DFT results

According to r²SCAN+rVV10, WCaSr2O6 in P2_1/c has a shear modulus of elasticity of 66 GPa and a tensile modulus of 170 GPa.
Measurements on V2O3 (R-3c) find a formation enthalpy of -1219 kJ/mol, or -2.527 eV/atom (298 K). At the HSE06 level, corundum-type V2O3 in R-3c shows an E_f of -2.77 eV atom⁻¹.